First-principles data

SOGGA predicts that HfAgAu3 (Amm2) has a DOS within ~0.4 eV of E$_F$ of 0.424 states/eV per atom and an energy relative to the composition-weighted average of HfAu$_4$ and HfAg$_4$ in their I4/mmm forms of -22.74 meV atom⁻¹.

r²SCAN gives gallium substituting for germanium ($\mathrm{Ga_{Ge}}$) in PdGeSe$_3$ (C2/m) (on 1 of 6 sublattice sites) (remark: doubtful: it includes the strain energy of another functional's geometry) an energy of substitution of -0.1 eV.

r²SCAN predicts that a (11$\bar{2}$0)-oriented surface of MgTi$_2$C (R3m) (t$_{film}$ = 9.2 Å) has a surface energy σ of 2.1 J m⁻².

PBEsol gives zinc substituting for gallium ($\mathrm{Zn_{Ga}}$) in GaNbO$_4$ (C2/m) (16.7% Zn doping) a computed largest spacing between adjacent energy levels near the Fermi level of 3.270 eV and a computed E$_{gap}$ (HOMO-LUMO) of 0.141 eV.

HSE06 gives a (100)-oriented surface of K$_2$HOBr (P2$_1$/m) (t$_{film}$ = 19.0 Å) a computed direct band gap of 4.792 eV.

r2SCAN+D3(BJ) gives Sb substituting for Sn (site 2 of 2) in HfNbSn2S8 (P3m1) (1 in 6) a DOS within ~0.4 eV of E$_F$ of 0.247 states/eV per atom.

optB88-vdW predicts that Ta$_3$Nb$_3$PdPt (R3) has a DOS within ~0.4 eV of E$_F$ of 1.040 states/eV per atom.

HSE06 gives a (001)-oriented surface of BaPdIn (C2/m) (t$_{film}$ = 11.4 Å) (remark: doubtful: it includes the strain energy of another functional's geometry) a surface energy σ of 0.4 J m⁻².

PBEsol predicts that Fe3Pt4Cu (P4/mmm) has a DOS within ~0.4 eV of E$_F$ of 0.774 states/eV per atom, a spin polarisation in the vicinity of the Fermi level of -19.23 % and a maximum local spin moment of 2.889 μ_B.

rVV10 gives an ultrathin sheet of HfSeTe (Pm) (layer number N = 1) a formation energy per atom of -0.9 eV atom⁻¹.

PBEsol predicts that a neutral bismuth vacancy ($\mathrm{V_{Bi}}$) in InAu$_2$Bi (Pm) (vs. pure elements, 24 atoms/cell) has an E$_f$ of 1.1 eV.

r²SCAN predicts that MgCu$_2$P$_2$O$_8$ (P1) has a maximum local spin moment of 0.722 μ_B.